PBEsol ΔSCF on r²SCAN+rVV10 geometries gives an O atom (in C4H11O2Si; bonded to C and Si; accepting an H bond from O) of the adsorbed product of the step O-Si(nPr)(OMe)2* + H2O → O-Si(nPr)(OH)(OMe)* + MeOH (earlier: Si(nPr)(OMe)3 binds at O-H and loses OMe as MeOH) on hydroxylated α-cristobalite SiO2(101) (single silanols, 4.9 OH/nm²) (at a coverage of 0.61/nm²) (remark: not checked against measurements; the product may have lower forms) a core-level O 1s binding-energy shift (relative to O bonded to C and Si in gaseous Si(nPr)(OMe)3) of 0.28 eV.